First-principles data

1. a Si dangling bond (backed by two Si and one O) near the interface of SiO2 on Si(001) (model 3), 0.7 Å into the Si from interface 2, total charge 0, reaction: Si• + H2O → Si-OH + H: HISS (remark: one path at one site in one model; the released atom ends up bonded, not free; an end point may not be fully relaxed; the path dips below its end; not checked against measurements) energy of the reaction-path end point relative to the neutral dangling bond and H2O at infinite separation 0.23 eV
2. Ga dangling bond with two As and one O back-bond near the Al2O3/Ga-terminated GaAs(001) interface, 0.5 Å into the GaAs from interface 2, the lower cation-terminated (001) face of GaAs against Al2O3, total charge 0, reaction: Ga• + H2O → Ga-OH + H: r²SCAN+rVV10 (remark: one path at one site in one model; the released atom ends up bonded, not free; the products have a lower arrangement; not checked against measurements) energy of the reaction-path end point relative to the neutral dangling bond and H2O at infinite separation -0.32 eV